Calculated properties

At the HSE06 at r²SCAN's lattice level, Ga on Si's site next to O on C's site in 4H-SiC in P63mc (4H polytype, charge -1, C1 symmetry, atom: the defect's O, with 2 Si and 1 Ga as neighbours) (remark: the structure may be metastable in r2SCAN) shows a single-atom (Einstein) wavenumber (stiffest axis, with all other atoms held) of 781 cm-1.